First-principles data

According to DFT (LDA), the neutral point defect P_As (site 2 of 2) in monoclinic In₅P₂As₂Sb (Cm, #8) (30-atom simulation cell) has an average displacement of first-nearest-neighbor atoms away from the defect site of -0.062 Å and a displacement d_max of the most displaced host atom of 0.064 Å. According to DFT-PBEsol, the neutral point defect V_O (site 4 of 7) in orthorhombic K₃B₂Ta₂NbO₁₂ (Amm2, #38) (relative to the pure elements, supercell of 40 atoms) has an energy of formation of 5.75 eV.